Calculated properties

## a-InGaZnO4 (cooling rate 3 K/ps), O atom (neighbours Ga at 1.81 Å (which has 4 O), Zn at 2.01 Å (4 O), In at 2.13 Å (5 O); 2.88 Å from the defect) at an O vacancy (charge 0; the missing O was bonded to 1 In and 2 Ga; nearest metals Ga at 1.5 Å, Ga at 1.7 Å, In at 2.4 Å, In at 3.2 Å and Ga at 3.6 Å), 1 eV broadening, energies calibrated against the measured ZnO peak
r2SCAN with half a core hole results
remark: not checked against measurements; a learned potential made the glass
cross section at the 1st of 3 maxima in the O K-edge NEXAFS spectrum: 1.09 Mb
O K-edge XANES peak height (absolute cross section, 2nd of 3 peaks): 0.85 Mb
peak absorption cross section σ_peak at the oxygen K edge (3rd peak out of 3): 0.44 Mb